Simulation summary

Calculations on LaGd$_{3}$O$_{6}$ (space group Pm, No. 6) with r2SCAN yield a highest spin moment of any atom of 6.848 μB.

Calculations on a neutral Hf vacancy (site 1 of 2) in Hf$_{2}$ZrTiO$_{8}$ (space group Pm, No. 6) (24-atom host supercell) with PBEsol yield a highest spin moment of any atom of 0.701 μB.

With PBE, we obtain for ZnNi$_{3}$TiSiO$_{8}$ (space group R3m, No. 160) a highest spin moment of any atom of 1.555 μB.

Calculations on cubic K$_{2}$CrF$_{6}$ with HSE06 yield a highest spin moment of any atom of 2.015 μB.